DFT results

crystal  case  functional  remark  harmonic frequency ω [1/cm]  harmonic band position after H → D exchange [1/cm]
Q³ α-cristobalite SiO2(101) surface (4.9 SiOH nm⁻²)  band of the C-C stretch of CH2 bonded to two C (mixed with the bend of CH bonded to two C and Ir; rock of CH2 bonded to two C; the 3rd highest in wavenumber of 4 such; one mode per cell) at the reacting site after the step O-H* + Ir(EtCp)(cod) → O-Ir(cod)* + EtCpH (cod = 1,5-cyclooctadiene), cell area 1.6 nm²  r2SCAN+rVV10  such values missed their lab check in r2SCAN+rVV10; the product may have lower forms  889  751